crystal & case & functional & remark & Hf Bader charge (ground state) [e] & QTAIM charge of Hf in the presence of the core hole, including the hole's charge [e] \\
\hline
am-HfO2 with a surface F concentration of 6.7 at./nm² & surface Hf atom (bonded to 5 F and O; 1.8 Å below the surface's top heavy atom) & r²SCAN on r²SCAN+rVV10 geometries & one small patch, and a learned potential made the glass; the surface is metastable, as it has a lower form & 2.73 & 2.93 \\